Simulation summary

[r2SCAN] SrPtP (P-6m2, no. 187): volume = 22.0 A^3/atom